Simulation summary

Compound & Space group & System & Theory & Remark & Isotropic ¹¹⁹Sn hyperfine coupling a [MHz] & Axial ¹¹⁹Sn hyperfine coupling b (A∥ = a + 2b) [MHz] \\
\hline
rutile SnO2 & P42/mnm & S on O's site, charge +1, spin 1/2, about C2v symmetry, nucleus: Sn with 5 O at 1.91 to 2.08 Å and 1 S at 2.36 Å, 2.36 Å from the atom with the most spin & HSE06 hybrid DFT & this charge is never the stable one; the isotropic part lacks core polarization & 110 & 3.96 \\